K2SeO in No. 187
functional: PBE
formation energy: -0.9 eV per atom

cerium nickel zirconium oxide (Ce2NiZrO6) in No. 225
functional: PBE
remark: doubtful
formation energy: -2.5 eV per atom

BiSb3Te6, two-dimensional crystal
functional: RPBE
formation energy: -0.2 eV per atom

silver titanium fluoride (Ag5Ti2F13) in No. 12
functional: RPBE
remark: doubtful: it includes the strain energy of another functional's geometry
formation energy: -2.1 eV per atom

Ag-Co-Sn compound Ag2CoSn in No. 25
functional: PW91
formation energy: 0.2 eV per atom

PZT 50/50 in No. 225
functional: PBEsol
formation energy: -2.5 eV per atom

NbMo3Se4Te4 in No. 156
functional: PBE+D3(BJ)
formation energy: -0.5 eV per atom

MoReS2Se2 in No. 187
functional: PBE
remark: doubtful: it includes the strain energy of another functional's geometry
formation energy: -0.5 eV per atom

strontium chromium oxide (Sr2CrO4) in No. 69
functional: r2SCAN
remark: not the ground state
formation energy: -2.8 eV per atom

BiSbSe3 in No. 71
functional: MACE-MPA-0 (machine-learned potential)
formation energy: -0.1 eV per atom

TiTaNbRu3 in Pmm2
functional: PET-OMAD-S (machine-learned potential)
formation energy: -0.4 eV per atom

CeCoSi in P4/nmm
functional: MACE-MPA-0 (machine-learned potential)
formation energy: -0.7 eV per atom

barium niobium lead oxide (Ba2NbPbO6) in No. 123
functional: vdW-DF-C09
formation energy: -2.6 eV per atom

Sr2RuSnO6 in I4/m
functional: r2SCAN
remark: not the ground state; doubtful: it includes the strain energy of another functional's geometry
formation energy: -2.3 eV per atom

Zr3Nb3C4 in P3m1
functional: rev-vdW-DF2
remark: doubtful: it includes the strain energy of another functional's geometry
formation energy: -0.6 eV per atom

Co-Ni-Cu-Al compound CoNi2CuAl4 in No. 47
functional: LDA
remark: doubtful: it includes the strain energy of another functional's geometry
formation energy: -0.6 eV per atom

FePt2Cu in P4/mmm
functional: rSCAN
remark: not the ground state; doubtful: it includes the strain energy of another functional's geometry
formation energy: -0.3 eV per atom

Ta3AlC2 in P63/mmc
functional: MACE-MPA-0 (machine-learned potential)
formation energy: -0.6 eV per atom

ruthenium palladium titanium silicide (RuPdTiSi6) in No. 156
functional: PBE
remark: doubtful: it includes the strain energy of another functional's geometry
formation energy: -0.2 eV per atom

Ag-Cu-Sn compound Ag5CuSn2 in No. 25
functional: PBEsol
remark: doubtful: it includes the strain energy of another functional's geometry
formation energy: 0.0 eV per atom

aluminum zirconium carbide (Al4ZrC4) in No. 164
functional: r2SCAN
remark: doubtful: it includes the strain energy of another functional's geometry
formation energy: -0.4 eV per atom

CdZnO2 in R3m
functional: r2SCAN
remark: doubtful: it includes the strain energy of another functional's geometry
formation energy: -1.4 eV per atom

WTe3O12 in No. 25
functional: rVV10
formation energy: -1.0 eV per atom

Ta2VN3 in P3
functional: MACE-MPA-0 (machine-learned potential)
formation energy: -1.0 eV per atom